First-principles data

Ni5O8 [F-43m] / MVS / net magnetic moment 0.0 μB per atom
HfLi2Na2O2S2 [C2/m] / WC / hole mass (harmonic mean over directions) 0.636 m_e